Q: What does RPBE on rescaled r2SCAN geometries give for boron trapped by the aluminum vacancy in cobalt aluminide in Pm-3m (remark: not checked against measurements; run without spin, though r2SCAN would give the crystal moments)?
A: The log10 of the vacancies per host atom needed to trap half of the B (100 °C) is -52.9, the log10 of the vacancies per host atom needed to trap half of the B (400 °C) is -29.9 and the log10 of the vacancies per host atom needed to trap half of the B (800 °C) is -19.3.

Task: estimate the RPBE//r2SCAN+rVV10 result for the reaction Ga* + 3 F* + 3 Si(CH3)3(OCH3)(g) → Ga vacancy + Ga(OCH3)3(g) + 3 SiF(CH3)3(g) at a top Ga atom (originally bonded to 5 F) on GaF3(01-12) at its fivefold site (2.01 nm² cell) (remark: r2SCAN+rVV10 missed its lab check on which materials etch).
Answer: overall reaction energy per atom removed 1.42 eV

Task: estimate the HSE06-D3(BJ)//r2SCAN+rVV10 result for the reaction GeH4 → GeH3* + H* (opening one of the surface's Si-Si bonds) on H-terminated Si(100)-(2×1), one H per surface dimer atom (1.18 nm² cell) (remark: not checked against measurements).
Answer: reaction energy (from the separated reactants to the adsorbed products) -0.41 eV

Q: What does rev-vdW-DF2 give for SiCl2I* → SiClI* + Cl* on the Si-terminated tetragonal MoSi2(112) surface (remark: this method missed its lab check; the saddle has no imaginary mode on a rigid slab)?
A: The activation barrier from the adsorbed reactant is 0.10 eV.

Task: estimate the DD-PBE0 result for interstitial H in amorphous In-Ga-Zn oxide (In:Ga:Zn = 2:3:1) (remark: a learned potential made the glass; not checked against measurements).
Answer: standard deviation over samples of the transition level (+1/-1, between each charge's most stable site, counting only the hydride at -1) 0.10 eV

Q: What does B3LYP-D4/C-PCM give for the first transition state in the aqueous cleavage of the Si-Si bond of SiH2(OH)-SiH(SiH3)2 (a cluster model of silicon) by HF (3 further explicit waters, etchant at 1 mol/L, associative path; at this point: Si-F forms and H transfer)?
A: The Si-Si distance (bond to the leaving group) is 2.344 Å, the magnitude of the imaginary frequency is 140 cm-1, the Si-F distance (forming bond) is 2.140 Å and the angle between the forming bond and the bond to the leaving group is 81 degrees.

Q: What does rev-vdW-DF2 on r2SCAN+rVV10 geometries give for the reaction Si-F + H2O → Si-OH + HF of one molecule with one Si-F bond in Si36F8O68 model of FSG (SiOF) containing 7 atom % F (at one 1.58 Å bond picked as typical, with the attacked Si bonded to F at 1.58, O at 1.60, O at 1.61 and O at 1.61 Å, and the leaving F to 1 Si) (remark: barely checked against measurements; the glass is a bond-switching model; probably about 0.2 eV too low, to judge by coupled cluster on molecules)?
A: The transition-state energy (relative to the free gas and the empty glass) is 0.83 eV and the activation barrier (from the molecule's lowest state beside the bond) is 0.70 eV.

Task: estimate the ωB97M-V/C-PCM//B3LYP-D4 result for the Ge(GeH3)F2-GeH3 + F⁻ reaction in water (Ge-Ge cleavage, Ge cluster model) (3 further explicit waters, etchant at 1 mol/L, associative path) (remark: this method missed its lab check).
Answer: Gibbs energy of the reactant complex relative to the separated reactants (25 °C) 24.9 kJ/mol, Gibbs energy of the first intermediate relative to the separated reactants (adduct, 25 °C) 1.9 kJ/mol, Gibbs energy of the second transition state relative to the separated reactants (Ge-O forms, 25 °C) 44.2 kJ/mol, Gibbs energy of the second intermediate relative to the separated reactants (adduct, 25 °C) 37.8 kJ/mol, Gibbs energy of the third transition state relative to the separated reactants (Ge-Ge breaks, 25 °C) 110.6 kJ/mol and Gibbs energy of the third intermediate relative to the separated reactants (with the bond broken and a new group on the center, 25 °C) 94.8 kJ/mol

Q: What does r2SCAN meta-GGA give for an unsupported (111) film with a thickness of 1.24 nm, made of copper in Fm-3m (6 atomic layers, with 9 N atoms/nm² adsorbed in an ordered layer on the top face) (remark: the adsorbed layer is unstable against desorbing as molecules)?
A: The relaxed interlayer spacing (layers 1 and 2 from the top) is 2.115 Å, the relaxed interlayer spacing (layers 2 and 3 from the top) is 2.065 Å and the relaxed interlayer spacing (layers 3 and 4 from the top) is 2.077 Å.

Q: What does PBE0-D3(BJ)//ωB97X-D3(BJ) give for the gas-phase ion-pair formation e⁻ + ReO2Cl2 → ReOCl2⁺ + O⁻ + e⁻ (remark: not checked against measurements; a ground state's spin is unsure)?
A: The thermochemical threshold energy at 0 K is 13.21 eV.

Task: estimate the HSE06 hybrid DFT result for F on O's site in amorphous In-Ga-Zn oxide (In:Ga:Zn = 4:2:3) (at an O site originally bonded to Ga at 1.80 Å, Zn at 1.89 Å, In at 2.14 Å, Fermi level at the conduction band minimum, against ½F2 and ½O2) (remark: a learned potential made the glass; not checked against measurements; one site in one model).
Answer: formation energy (charge +1) -0.62 eV

Q: What does ωB97X-D3(BJ) give for the RhCl3···HI precursor complex on the gas-phase oxidative-addition pathway to RhHCl3I (singlet)?
A: The I-H distance (bond that the reaction breaks) is 1.61 Å, the I-H Mayer bond order (bond that the reaction breaks) is 0.96, the Rh-I distance (bond that the reaction forms) is 2.67 Å, the Rh-I Mayer bond order (bond that the reaction forms) is 0.55, the Rh-H distance (bond that the reaction forms) is 3.38 Å and the Rh-H Mayer bond order (bond that the reaction forms) is 0.00.

Task: estimate the r2SCAN meta-GGA result for interstitial H next to interstitial O in HfZrO4 in Pc (polar orthorhombic phase, Hf and Zr in alternate (001) planes, charge -3, C1 symmetry, local vibrational mode: the highest of 4).
Answer: harmonic wavenumber 1645 cm-1, harmonic wavenumber (96-site cell, one k-point) 1667 cm-1 and harmonic wavenumber (D in place of the defect's H) 1176 cm-1

Q: What does RPBE//r2SCAN+rVV10 give for the reaction O-SiPh(OMe)2* + H2O → O-SiPh(OH)(OMe)* + MeOH (co-reactant's ligand exchange; following O-H* + SiPh(OMe)3 → O-SiPh(OMe)2* + MeOH; the grafted Si is bonded to one O of the surface) on low-cristobalite SiO2(101) with 4.9 single silanol groups per square nanometre (1.63 nm² cell) (remark: r2SCAN+rVV10 missed its lab check on barriers; a higher saddle may lie on the way)?
A: The activation barrier (from the adsorbed state) is 1.41 eV, the transition-state energy (relative to the separated reactants) is 1.17 eV and the reverse barrier (from the adsorbed products) is 1.40 eV.

Task: estimate the r2SCAN+rVV10 result for wz-AlN with a cation-site Lu concentration of 33.3% ((0001) film at 0% biaxial strain, one quasi-random Al32Lu16N48 cell, uniform polarization reversal through the layered hexagonal structure).
Answer: mean travel of the anions relative to the cations 1.101 Å and effective charge of an anion over its travel -3.00 e

Task: estimate the rev-vdW-DF2 result for gaseous Zn2(C9H18NO)2(Et)2 (C9H18NO has SMILES CC1(C)CCCC(C)(C)N1[O-]) (from the crystal with space group C2/c, 2 formula units per primitive cell).
Answer: dipole moment 0.00 D, mean Zn-O bond length 1.976 Å and mean Zn-C bond length 1.950 Å

Task: estimate the RPBE//r2SCAN+rVV10 result for initially bare MgO(100), after adsorbing 8.5 HCl per nm² (1.41 nm² cell) (remark: a rebuilt layer, which a real surface needn't reach).
Answer: shift of the vacuum level from the unmodified surface (against the potential deep in the slab) 2.19 eV

Q: What does HSE06 on r2SCAN+rVV10 geometries give for baddeleyite-type ZrO2 (P21/c) containing compensating V_O on 3.12% of the O sublattice and 12.5% Y (cation basis) that fills in turn neighboring cation planes whose normal is the polar phase's b axis (stress-free, Zr28Y4O62 cell) (remark: not checked against measurements; the polar phase is strongly distorted)?
A: The energy relative to the polar Pca21 phase is -26.1 meV per formula unit.

Q: What does ωB97M-V//ωB97X-D3(BJ) give for cleavage of free GeH2(C2H4)⁺ into GeH(C2H4) and H with the charge retained on the H fragment (remark: not checked against measurements)?
A: The dissociation energy at 0 K is 8.48 eV.

Task: estimate the HSE06 hybrid DFT result for interstitial In inside the layer in free-standing monolayer InSe (remark: the defect holds the carrier little better than the perfect sheet does; such values missed their lab check).
Answer: transition level above valence band (+2/+1) -0.61 eV, transition level below conduction band (+2/+1) 2.88 eV and transition level relative to the vacuum level (+2/+1) -7.04 eV

Task: estimate the PBE0-D3(BJ) result for the gas-phase reaction Ge(nBu)Cl3 → GeCl3 + nBu.
Answer: bond dissociation enthalpy at 298 K 309.2 kJ/mol and reaction entropy at 298 K and 1 bar 198 J/(mol K)

Q: What does rev-vdW-DF2 give for the reaction Rh(EtCp)(CO)2(g) + 37/4 O2(g) → Rh(s) + 7 CO2(g) + 2 CO(g) + 9/2 H2O(g) (remark: this method missed its lab check, putting depositions too far uphill)?
A: The electronic reaction energy is -36.72 eV, the reaction free energy with each gas at 1 bar (200 °C) is -38.57 eV, the reaction free energy with each gas at 1 bar (300 °C) is -38.98 eV and the reaction free energy with each gas at 1 bar (400 °C) is -39.39 eV.

Task: estimate the r2SCAN on r2SCAN+rVV10 geometries result for a surface W atom (bonded to H and 10 W; level with the adsorbate-free surface's top heavy atom) beside reacted B2H6 (split into BH3 (on W), BH2 (on W) and H (on W)) on adsorbate-free W(110) (coverage 0.88 per nm²) (remark: other products may be lower).
Answer: Bader charge of W (ground state) 0.08 e and Bader charge of W (with the core hole, counting its charge) -0.50 e

Task: estimate the r2SCAN meta-GGA result for nitrogen incorporated on the oxygen sublattice next to nitrogen incorporated on the oxygen sublattice in monoclinic hafnium oxide in P21/c (charge +3, at a 3-fold site of O, C1 symmetry, atom: the other of the defect's two N, with 1 N and 3 Hf as neighbours).
Answer: single-atom (Einstein) wavenumber (stiffest axis, with all other atoms held) 1337 cm-1, single-atom (Einstein) wavenumber (middle axis, with all other atoms held) 378 cm-1 and single-atom (Einstein) wavenumber (softest axis, with all other atoms held) 343 cm-1

Task: estimate the r2SCAN+rVV10 result for the reaction SiH4(g) + NH2* → NH(SiH3)* + H2(g) (exchange with a surface group; the molecule's Si atom gives one of its own H atoms to the leaving group, and takes the surface's) at a surface Al atom on (0001) surface of AlN, hydrogen-terminated away from the reaction site (H on three top atoms in four, a neighbouring Al bears H, 1.00 nm² cell) (remark: the surface rearranged as it relaxed).
Answer: zero-point correction to the reaction energy (from the separated reactants to the separated products) -0.17 eV

Task: estimate the ωB97M-V/SMD//B3LYP-D4 result for the third transition state in the aqueous cleavage of the Si-N bond of Si(OH)3-NHSiF3 (a cluster model of silicon nitride) by HF with H3O⁺ (3 further explicit waters, etchant at 1 mol/L, its parts already together, associative path; at this point: H transfer).
Answer: Si-N Wiberg bond order (bond to the leaving group) 0.56, intrinsic atomic orbital charge on the central Si 1.91 e and intrinsic atomic orbital charge on the leaving N -1.12 e

Task: estimate the DFT-LDA result for Ta/N co-substituted polar orthorhombic HfO2, Ta at 12.5% of the cation sublattice and N at 6.25% of the anion sublattice (stress-free, one quasi-random Hf28Ta4O60N4 cell, uniform polarization reversal with oxygen crossing the cation planes, through Pbcm) (remark: the same calculation in r2SCAN+rVV10 missed its lab check; real films switch at far lower fields).
Answer: intrinsic coercive field from the path's steepest slope (forward) 18.6 MV/cm and intrinsic coercive field from the path's steepest slope (backward) 19.0 MV/cm

Q: What does r2SCAN+rVV10 give for polar orthorhombic (Pca21) HfO2 with Al on 6.25% of the cation sites, Sc on 6.25% of the cation sites and compensating vacancies on 3.12% of the O sites (stress-free, one quasi-random Hf28Al2Sc2O62 cell, single domain, axis 1 the long one and 3 along the polarization as counted from fluorite) (remark: not checked against measurements)?
A: The piezoelectric constant e31 is 0.36 C/m², the piezoelectric constant e32 is -2.01 C/m², the piezoelectric constant e15 is -0.13 C/m² and the piezoelectric constant e24 is 1.50 C/m².

Q: What does ωB97M-V/C-PCM//B3LYP-D4 give for the aqueous cleavage of the Si-O bond of SiF-O at a corner of the cage Si4O6, whose other corners bear H (a cluster model of SiO2) by H3PO4 (3 further explicit waters, etchant at 1 mol/L, associative path) (remark: this method missed its lab check; in ωB97M-V/SMD it lies below a neighboring minimum, so is no barrier from that side)?
A: The Gibbs energy of the third transition state relative to the separated reactants (H transfer, 25 °C) is 24.0 kJ/mol.

Q: What does r2SCAN+rVV10 give for the reaction Si-N + NH3 → Si-NH2 + H-N of one molecule with one Si-N bond in SiBCN (amorphous, 8 at% H, model formula Si28B24N54C8H10) (at one 1.67 Å bond picked as typical, with the attacked Si bonded to 3 N and 1 C, and the leaving N to 3 Si at angles of 124° and 140° to the bond) (remark: not checked against measurements; the glass is a bond-switching model; this glass's gap and easiest reactions may be those of defects)?
A: The energy of the molecule beside the bond before it reacts (relative to the free gas and the empty glass) is 2.71 eV.

Task: estimate the r2SCAN meta-GGA result for an O atom (bonded to 3 Ga; 3.76 Å from the defect) at an O vacancy holding one H (charge -1; as H on metal; the missing O was bonded to 3 Ga; nearest metals Ga at 1.7 Å, Ga at 1.9 Å, Ga at 2.2 Å, Ga at 2.7 Å and Ga at 3.2 Å) in Ga2O3 with an amorphous structure (remark: not checked against measurements; a learned potential made the glass; metals trap two of the electrons, and in HSE06 such forms are almost never as stable as charge +1; without the cell's charged background, about 0.2 eV higher per unit of positive charge; with the core hole its sign may differ).
Answer: initial-state O 1s binding-energy shift (relative to its element's mean in the defect-free film) -0.09 eV and initial-state O 1s binding-energy shift (relative to the same atom without the defect) -0.49 eV

Task: estimate the RPBE//rev-vdW-DF2 result for HBr(ads) → Br(ads) + H(ads) on Mo(110) with 3.6 Br atoms per nm² preadsorbed (1.12 nm² cell) (remark: the saddle is mainly another motion than the bond's breaking; the clean surface's value is doubtful).
Answer: energy of the transition state less that on the clean surface, both relative to the gas 0.14 eV